Simulation summary

* LaTh2 (P-3m1, #164): r²SCAN logarithmic mean energy of the phonons that couple in r2SCAN 7.2 meV, London penetration depth without defects in r2SCAN 51 nm, coherence length without defects in r2SCAN 35 nm, spread of the superconducting gap over the Fermi surface in r2SCAN 38 %, product of λ and the phonons' mean square energy in r2SCAN 82 meV²
* Y5InGe2 (Cmcm, #63): r²SCAN formation energy -0.8 eV/atom